With hybrid DFT (HSE06), we obtain for substitutional Zn on the Cu site (site 1 of 3) in Au3Cu5 (Cmmm) (on 1 of 20 sublattice sites) a density of states within about 0.4 eV of the Fermi level of 0.213 states/eV per atom. Calculations on a neutral Ge vacancy defect (site 2 of 5) in Sn3Ge5 (Cm) (supercell size: 32 atoms) with DFT-PBEsol yield a density of states within about 0.4 eV of the Fermi level of 0.221 states/eV per atom.